First-principles data

We ran r²SCAN molecular dynamics on the recoil ejection of Hf from the surface of monoclinic-phase HfO₂ (-111), bare, then loaded with HF at 0.8 per square nanometre (kick along the outward normal to the Hf atom, which has 6 Hf-O and 1 Hf-F bonds to the surface and lies 1.71 Å below the highest atom, 1.31 nm² cell at 0 K, one trajectory after a recoil of 25.3 eV, the departing fragment being the kicked atoms with any ligands that hung on them, less any that have broken away) and found that its E_kin,n of the outgoing fragment at 10.3 fs is 23.37 eV, its E_kin,n of the outgoing fragment at 20.8 fs is 19.57 eV, its E_kin,n of the outgoing fragment at 32.8 fs is 15.39 eV, its E_kin,n of the outgoing fragment at 44.8 fs is 11.50 eV, its E_kin,n of the outgoing fragment at 61.3 fs is 6.88 eV and its E_kin,n of the outgoing fragment at 81.92 fs is 3.34 eV.